r²SCAN+U gives BaDy2MnO5(100) (Pnma) a surface energy of 1.19 J/m2. r2SCAN meta-GGA gives the (302) surface of Sc5Si4 (P41212) a surface energy of 1.51 J/m2. r2SCAN meta-GGA gives Ca2In(112) (Pnma) a surface energy of 0.70 J/m2. r²SCAN+rVV10 gives the (10-10) surface of K2Pt(CN)6 (P-31m) a surface energy of 0.18 J/m2. r2SCAN meta-GGA gives Ag5In7Tl(001) (Imm2) a surface energy of 0.48 J/m2. r²SCAN+rVV10 predicts that 1T-GeTe2(11-21) (remark: perhaps lowered by a distortion) has a surface energy of 0.14 J/m2. r²SCAN+rVV10 predicts that In2OY4(001) (I4/mmm) has a surface energy of 0.89 J/m2. r2SCAN meta-GGA predicts that BN3Zr4(01-18) (R-3m) has a surface energy of 1.49 J/m2. r2SCAN meta-GGA predicts that FeGeRe2(112) (I-4m2) has a surface energy of 1.52 J/m2. r2SCAN meta-GGA predicts that CuGa7Pr2(100) (P4mm) has a surface energy of 0.89 J/m2. r2SCAN meta-GGA predicts that AgIrS2(01-15) (R-3m) has a surface energy of 0.85 J/m2. r2SCAN meta-GGA predicts that the (331) surface of Pd3S4 (Fd-3m) has a surface energy of 0.73 J/m2.